F-atom loss on electron ionization of gaseous AsHF (products: AsH⁺ + F + 2 e⁻)
functional: PBE0-D3(BJ)//ωB97X-D3(BJ)
remark: not checked against measurements
Eth (thermochemical, 0 K): 13.77 eV

gas-phase dissociative ionization e⁻ + MgMeCl → MgMe + Cl⁺ + 2 e⁻
functional: ωB97M-V//ωB97X-D3(BJ)
remark: not checked against measurements
Eth (thermochemical, 0 K): 17.95 eV

gas-phase dissociative ionization e⁻ + Mo(CO)2(CNMe) → Mo(CO)2 + CNMe⁺ + 2 e⁻, CNMe: methyl isocyanide
functional: PBE0-D3(BJ)//ωB97X-D3(BJ)
remark: not checked against measurements; a ground state's spin is unsure
Eth (thermochemical, 0 K): 13.81 eV

gas-phase ion-pair formation e⁻ + nPrCOOH → CH2C(O)OH⁻ + C2H5⁺ + e⁻, parent molecule: butyric acid
functional: ωB97M-V//ωB97X-D3(BJ)
remark: not checked against measurements
Eth (thermochemical, 0 K): 9.86 eV

gas-phase ion-pair formation e⁻ + TiCl3(OSiMe3) → TiCl3⁻ + OSiMe3⁺ (rearranged) + e⁻
functional: r2SCAN-D4//ωB97X-D3(BJ)
remark: not checked against measurements
Eth (thermochemical, 0 K): 9.23 eV

gas-phase dissociative ionization e⁻ + SiMe2(SH) → SiMe(SH) + CH3⁺ + 2 e⁻
functional: r2SCAN-D4//ωB97X-D3(BJ)
remark: not checked against measurements
Eth (thermochemical, 0 K): 12.44 eV

gas-phase ion-pair formation e⁻ + RuEt(CO)2 → Ru(CO)2⁻ + C2H5⁺ + e⁻
functional: r2SCAN-D4//ωB97X-D3(BJ)
remark: not checked against measurements
Eth (thermochemical, 0 K): 9.24 eV

gas-phase ion-pair formation e⁻ + PhOMe → Ph⁻ + OCH3⁺ (rearranged) + e⁻, parent molecule: anisole
functional: PBE0-D3(BJ)//ωB97X-D3(BJ)
remark: not checked against measurements
Eth (thermochemical, 0 K): 10.60 eV

gas-phase dissociative electron attachment e⁻ + ZrCp2Cl → ZrCpCl⁻ + Cp
functional: r2SCAN-D4//ωB97X-D3(BJ)
remark: not checked against measurements; a ground state's spin is unsure
Eth (thermochemical, 0 K): 3.38 eV

formation of the NH3⁺/AlCl2⁻ ion pair in electron collisions with free AlCl2(NH3) molecules
functional: ωB97M-V//ωB97X-D3(BJ)
remark: not checked against measurements
Eth (thermochemical, 0 K): 8.81 eV

gas-phase dissociative electron attachment e⁻ + RuCpCl(CO) → RuCl(CO)⁻ + Cp
functional: B2GP-PLYP-D3(BJ)//ωB97X-D3(BJ)
remark: not checked against measurements
Eth (thermochemical, 0 K): 1.75 eV

electron-impact ion-pair formation from gas-phase SbClBr2 giving SbBr2⁺ and Cl⁻
functional: CCSD(T)//ωB97X-D3(BJ)
remark: not checked against measurements
Eth (thermochemical, 0 K): 7.83 eV

gas-phase dissociative electron attachment e⁻ + Si(nPr)Cl → Si(nPr)⁻ + Cl
functional: r2SCAN-D4//ωB97X-D3(BJ)
remark: not checked against measurements
Eth (thermochemical, 0 K): 3.43 eV

gas-phase dissociative ionization e⁻ + Ni(CO)3(thf) → Ni(CO)2(thf)⁺ + CO + 2 e⁻, thf: tetrahydrofuran
functional: ωB97M-V//ωB97X-D3(BJ)
remark: not checked against measurements; far from the other functionals; the double hybrid and the other functionals disagree
Eth (thermochemical, 0 K): 7.07 eV

gas-phase dissociative electron attachment e⁻ + CdMe → Cd + CH3⁻
functional: B2GP-PLYP-D3(BJ)//ωB97X-D3(BJ)
remark: not checked against measurements
Eth (thermochemical, 0 K): 0.40 eV

gas-phase electron-impact reaction e + SnH3 → SnH2⁺ + H + 2e with the cation as loosely bound fragments
functional: CCSD(T)//ωB97X-D3(BJ)
remark: not checked against measurements
Eth (thermochemical, 0 K): 9.76 eV

dissociative ionization of gaseous TaCl by electron impact to give Ta + Cl⁺ + 2 e⁻
functional: ωB97M-V//ωB97X-D3(BJ)
remark: not checked against measurements; a ground state's spin is unsure; an atom's spin-orbit lowering may be too small
Eth (thermochemical, 0 K): 17.27 eV

gas-phase dissociative electron attachment e⁻ + GeMeCl2 → GeCl2 + CH3⁻
functional: PBE0-D3(BJ)//ωB97X-D3(BJ)
remark: not checked against measurements
Eth (thermochemical, 0 K): 1.39 eV

gas-phase dissociative ionization e⁻ + BMeEt → BMe⁺ + C2H5 + 2 e⁻
functional: B2GP-PLYP-D3(BJ)//ωB97X-D3(BJ)
remark: not checked against measurements
Eth (thermochemical, 0 K): 11.69 eV

gas-phase electron-impact dissociative ionization BFCl + e⁻ → Cl⁺ + BF + 2e⁻
functional: PBE0-D3(BJ)//ωB97X-D3(BJ)
remark: not checked against measurements
Eth (thermochemical, 0 K): 16.13 eV

the gas-phase dissociative ionization e⁻ + AlHMeCl → AlMeCl + H⁺ + 2 e⁻
functional: CCSD(T)//ωB97X-D3(BJ)
remark: not checked against measurements
Eth (thermochemical, 0 K): 17.19 eV

gas-phase dissociative electron attachment e⁻ + GeMe(OMe)2 → Ge(OMe)2 + CH3⁻
functional: ωB97M-V//ωB97X-D3(BJ)
remark: not checked against measurements
Eth (thermochemical, 0 K): 0.87 eV

Cl-atom loss on electron ionization of gaseous AuCl(PH3) (products: Au(PH3)⁺ + Cl + 2 e⁻)
functional: CCSD(T)//ωB97X-D3(BJ)
remark: not checked against measurements
Eth (thermochemical, 0 K): 10.97 eV

the gas-phase dissociative ionization e⁻ + HfCp2(OMe)2 → HfCp2(OMe) + OCH3⁺ (rearranged) + 2 e⁻
functional: B2GP-PLYP-D3(BJ)//ωB97X-D3(BJ)
remark: not checked against measurements
Eth (thermochemical, 0 K): 11.58 eV